DFT results

DFT (r2SCAN) run on La2ScAlO6 in P4/mmm, No. 123, at 2 GPa finished: average volume per atom = 12.0 Å3/atom